First-principles data

Calculations on a single quintuple layer of Ga2SSe2 in the α-In2Se3 type with Se-Ga-S-Ga-Se atomic sheets from the bottom (uniform P reversal with clamped lattice, initial state with the 4-coordinated metal below and the 6-coordinated metal above, s the all-atom path length) with r²SCAN+rVV10 (remark: not checked against measurements) yield a height of the middle anion above the metals' mean at s = 2.27 Å of 0.00 Å.